Task: estimate the r²SCAN result for Gd2LuGaO6 (space group Cmc21).
Answer: net spin moment 0.00 Bohr magnetons per atom

Q: What does r²SCAN give for CuZnSiB3S8 (space group P-4)?
A: The net spin moment is 0.00 Bohr magnetons per atom.

Task: estimate the r2SCAN+U result for ordered W0.5Mo0.5F3 (space group Pmna).
Answer: net spin moment 0.00 Bohr magnetons per atom

Task: estimate the r²SCAN result for Rb4CuSi2O7 (space group P-1).
Answer: net spin moment 0.00 Bohr magnetons per atom

Task: estimate the HSE result for FeCrF6 (space group R-3).
Answer: net spin moment 0.25 Bohr magnetons per atom

Task: estimate the r²SCAN result for WMoO6 (space group P3).
Answer: net spin moment 0.00 Bohr magnetons per atom

Q: What does r²SCAN give for Ca12Ni2Sb3 (space group I4/mmm)?
A: The net spin moment is 0.00 Bohr magnetons per atom.

Q: What does r²SCAN give for MgSc2SiO6 (space group R3)?
A: The net spin moment is 0.00 Bohr magnetons per atom.

Q: What does r2SCAN+U give for FeCrO2(OH)2 (space group P21)?
A: The net spin moment is 0.00 Bohr magnetons per atom.

Q: What does r2SCAN+rVV10 give for hafnium oxysulfide (space group P63mc)?
A: The net spin moment is 0.00 Bohr magnetons per atom.

Q: What does r²SCAN give for CsMgH3 (space group R-3m)?
A: The net spin moment is 0.00 Bohr magnetons per atom.

Task: estimate the r²SCAN result for Cs3PdH3 (space group P4/mmm).
Answer: net spin moment 0.00 Bohr magnetons per atom

Q: What does r2SCAN+rVV10 give for CsRuCl6 (space group R-3)?
A: The net spin moment is 0.00 Bohr magnetons per atom.

Task: estimate the r²SCAN result for Rb2Y8Se9 (space group R-3m).
Answer: net spin moment 0.00 Bohr magnetons per atom

Task: estimate the r2SCAN+rVV10 result for tetragonal YNbO4 (space group I41/a).
Answer: net spin moment 0.00 Bohr magnetons per atom

Q: What does r2SCAN+U give for KCr3O8 (space group C2/m)?
A: The net spin moment is 0.00 Bohr magnetons per atom.

Task: estimate the r²SCAN result for LaGaAlH (space group I41md).
Answer: net spin moment 0.00 Bohr magnetons per atom

Task: estimate the r²SCAN result for SrCuCrF7 (space group C2/c) (remark: the magnetic order is undecided).
Answer: net spin moment 0.00 Bohr magnetons per atom

Task: estimate the r²SCAN result for GaAlGe2Te2 (space group P-3m1).
Answer: net spin moment 0.00 Bohr magnetons per atom

Task: estimate the r²SCAN result for ZrZn2 (space group P63/mmc).
Answer: net spin moment 0.00 Bohr magnetons per atom
As measured, ZrZn2 (Fd-3m) has a saturation moment per atom of 0.04 μB (0 K, sample A).

Task: estimate the r²SCAN result for lithium strontium vanadate (space group Fdd2).
Answer: net spin moment 0.00 Bohr magnetons per atom

Task: estimate the r2SCANh result for α-hafnium tungstate.
Answer: net spin moment 0.00 Bohr magnetons per atom

Q: What does r²SCAN give for Li2CoInO4 (space group C2/m)?
A: The net spin moment is 0.00 Bohr magnetons per atom.

Task: estimate the r²SCAN result for TlPbCr3Se6 (space group C2).
Answer: net spin moment 0.82 Bohr magnetons per atom